Calculated properties

## ZrPdGe [Pnma, orthorhombic]
HSE06 results
calculated gap between the highest occupied and lowest unoccupied levels: 0.000 eV